DFT results

| Formula | Space group | Case | Functional | Remark | Result |
|---|---|---|---|---|---|
| amorphous SiO2 with 4.1 OH per nm² | - | reaction O-SiHMe(OEt)* + H2O → O-SiHMe(OH)* + EtOH (co-reactant's ligand exchange; following O-H* + SiHMe(OEt)2 → O-SiHMe(OEt)* + EtOH; the grafted Si is bonded to one O of the surface), 1.45 nm² cell | ωB97M-V//r2SCAN+rVV10 | not checked against measurements; one patch of a glass that a learned potential made | E_ads of the unreacted molecule (negative = bound) -0.44 eV; E(separated products) − E(separated reactants) 0.31 eV; energy of reaction from isolated reactants to isolated products, at the best site identified 0.23 eV; reaction energy ΔE, separated reactants → adsorbed products (before desorption) -0.16 eV; energy needed to release the adsorbed product into the gas phase 0.47 eV |
| Ge(OH)3-NH2 + H3PO4 reaction in water (Ge–N cleavage, cluster model of an oxidized Ge nitride surface) | - | microsolvated by 3 extra waters, 1 mol/L etchant, associative route | PBE0-D3(BJ)/SMD//B3LYP-D4 | this method missed its lab check; the change with temperature is unreliable | common logarithm of the transition-state theory (TST) rate per bond per second in 1 molar etchant at 80 °C 6.7; common logarithm of the transition-state theory (TST) rate per bond per second in 1 molar etchant at 160 °C 8.0 |
| GaN | P63mc | I1 stacking fault on (0001), under 3% compressive strain along the plane's normal, counting the work against that constant stress | LDA on r2SCAN geometries | - | electron potential-energy step across the fault, towards the cation face -0.125 eV |
| bixbyite In2O3 | - | vacancy on the In sublattice, In site with C2 symmetry, charge state -3, free-carrier scattering neglected, defect concentration 1 × 10²⁰ cm⁻³ | PBEsol (partly with r2SCAN force constants) + T-matrix and Boltzmann transport | the same calculation in r2SCAN missed its lab check on dopants that give free carriers; the defect's scattering is probably a little low; the change in the bonds probably reaches beyond the atoms calculated; a lower structure may have been missed; this charge state may not be the stable one | kL (T = 300 K, boundary scattering length 20 nm) 3.01 W m-1 K-1; kL (T = 300 K, boundary scattering length 100 nm) 4.66 W m-1 K-1; kL (T = 300 K, boundary scattering length 1000 nm) 7.51 W m-1 K-1 |